Calculated properties

r²SCAN predicts that trigonal Ba3Mg2Cu2Bi4 (space group P-3m1) (+2% (0001) biaxial strain) has a strain energy per atom of 6.611 meV/atom and a mean in-plane stress σ∥ (positive = tensile) of 1.679 GPa.

r²SCAN predicts that β-HgS (space group F-43m) (+1.2% uniaxial strain along [110]) has a strain energy per atom of 0.445 meV/atom and a uniaxial stress σ (positive in tension) of 0.489 GPa.

r²SCAN predicts that Sn8GePb7 (space group P-4) (-2.4% biaxial strain in the (110) plane, other dimensions held) (remark: doubtful) has a strain energy per atom of 12.31 meV/atom.

MACE-MPA-0 (machine-learned potential) predicts that cubic IrNi7 (space group Fm-3m) ([001] axis strained uniaxially by -1.5%) has a strain energy per atom of 1.437 meV/atom and a uniaxial stress σ (positive in tension) of -2.627 GPa.

GGA-PBEsol gives β-quartz-type aluminium orthophosphate ((0001) in-plane biaxial strain of +2%, no out-of-plane cell relaxation) a strain energy per atom of 7.844 meV/atom and a mean in-plane stress σ∥ (positive = tensile) of 4.658 GPa.

HSE predicts that trigonal Mg2SiO4 (dimagnesium silicate) (space group P-3m1) ((0001) in-plane biaxial strain of -2.4%, no out-of-plane cell relaxation) (remark: doubtful: two programs disagree under PBEsol) has a strain energy per atom of 11.20 meV/atom.

HSE06+D3(BJ) gives rhombohedral Sb4Se3 (space group R-3m) (+1.5% (0001) biaxial strain) a strain energy per atom of 3.324 meV/atom and a mean in-plane stress σ∥ (positive = tensile) of 1.376 GPa.

PET-OMat-S (machine-learned potential) gives B1 zinc monosulfide (-2.4% (001) biaxial strain) a strain energy per atom of 9.019 meV/atom and a mean in-plane stress σ∥ (positive = tensile) of -3.960 GPa.

PET-MAD-S 1.6 (machine-learned potential) gives rhombohedral Cd4ZnS5 (space group R3m) (+2.4% (0001) biaxial strain) a strain energy per atom of 8.388 meV/atom and a mean in-plane stress σ∥ (positive = tensile) of 2.265 GPa.

PET-MAD-S 1.6 (machine-learned potential) predicts that tetragonal K2CdSiTe4 (space group I-42m) (+1% (110) biaxial strain) has a strain energy per atom of 1.009 meV/atom and a mean in-plane stress σ∥ (positive = tensile) of 0.469 GPa.

r²SCAN gives tetragonal GaBN2 (space group P-4m2) (under uniaxial strain of +2% in the [110] direction, other dimensions fixed) a strain energy per atom of 4.107 meV/atom and a uniaxial stress σ (positive in tension) of 8.308 GPa.

GGA-PBEsol predicts that MgHgPb2As4 (space group I-4) (-0.5% biaxial strain in the (001) plane) has a strain energy per atom of 0.252 meV/atom and a mean in-plane stress σ∥ (positive = tensile) of -0.257 GPa.

PET-OMAD-S (machine-learned potential) gives orthorhombic HfNiGe2 (space group Pmn21) (+3% (100) biaxial strain) a strain energy per atom of 13.49 meV/atom and a mean in-plane stress σ∥ (positive = tensile) of 4.158 GPa.

r²SCAN gives orthorhombic Pd3Au3In2 (space group Pmmm) ([001] axis strained uniaxially by -1%) a strain energy per atom of 0.402 meV/atom and a uniaxial stress σ (positive in tension) of -0.590 GPa.

PET-OMAD-S (machine-learned potential) predicts that post-perovskite CaPtO3 (+0.75% [100]/[010] shear strain) has a strain energy per atom of 0.166 meV/atom and a shearing stress of 0.610 GPa.

SevenNet-0 (machine-learned potential) gives FeRuZn6 (space group Cmcm) (+1.5% shear strain between [010] and [001]) a strain energy per atom of 0.265 meV/atom and a shearing stress of 0.414 GPa.